r2SCAN run on VSn2, film with its surfaces parallel to the (0001) planes, roughly 7 angstroms thick finished: density of states within about 0.2 eV of the Fermi level = 0.517 states/eV per atom, spin polarisation near the Fermi level = -36.55 %, largest spin moment on one atom = 2.706 μB
PBEsol run on Ti2NbIn in Fm-3m, (110) surface, 9.2 Å film finished: density of states within about 0.2 eV of the Fermi level = 1.266 states/eV per atom
HSEsol run on Hf2MoRu (110) surface in P4/mmm, no. 123, 11.4-Å-thick slab finished: density of states within about 0.2 eV of the Fermi level = 0.863 states/eV per atom
HISS run on LaIrRhAs2 (100) surface in P4/nmm, no. 129, 8.6-Å-thick slab finished: density of states within about 0.2 eV of the Fermi level = 0.240 states/eV per atom
HSE06 run on Ti2TaGe2 (100) surface in P4/mbm, no. 127, 6.8-Å-thick slab finished: density of states within about 0.2 eV of the Fermi level = 0.529 states/eV per atom
PBEsol run on InCu3Au4Sn4 in C2/m, (100) surface, 6.6 Å film (remark: doubtful) finished: density of states within about 0.2 eV of the Fermi level = 0.404 states/eV per atom
PBEsol run on AlB2P2As, (100) film, about 9 Å thick (on the ordered crystal's own axes), with Sb for the outermost As finished: density of states within about 0.2 eV of the Fermi level = 0.151 states/eV per atom
r2SCAN+SOC run on AuSb in Fm-3m, (110) surface, 10.0 Å film finished: density of states within about 0.2 eV of the Fermi level = 0.607 states/eV per atom
r2SCAN run on InSb2Se in R3m, no. 160, two-dimensional crystal, layer number N = 1 finished: density of states within about 0.2 eV of the Fermi level = 0.573 states/eV per atom
N12 run on RaWF6 in R-3m finished: density of states within about 0.2 eV of the Fermi level = 1.606 states/eV per atom
HSE06 run on FeAu4, (101) film, about 8 Å thick ({551} on the underlying cubic axes), with Hg for the outermost Au finished: density of states within about 0.2 eV of the Fermi level = 0.273 states/eV per atom, spin polarisation near the Fermi level = -18.10 %, largest spin moment on one atom = 3.394 μB
MS-PBEl run on BaPd2Al (100) surface in Pmmn, no. 59, 6.5-Å-thick slab finished: density of states within about 0.2 eV of the Fermi level = 0.480 states/eV per atom
HSE06 run on TiVZn4 (110) surface in P4/mmm, no. 123, 3.8-Å-thick slab (remark: doubtful) finished: density of states within about 0.2 eV of the Fermi level = 0.395 states/eV per atom
r2SCAN+SOC run on HfTiGe (10-10) surface in P-62m, no. 189, 18.2-Å-thick slab finished: density of states within about 0.2 eV of the Fermi level = 0.731 states/eV per atom
LDA run on Ta3Mo in I4/mmm, (100) surface, 11.5 Å film finished: density of states within about 0.2 eV of the Fermi level = 1.093 states/eV per atom
PBEsol run on Sc4Te4Se (110) surface in C2/m, no. 12, 11.3-Å-thick slab finished: density of states within about 0.2 eV of the Fermi level = 0.533 states/eV per atom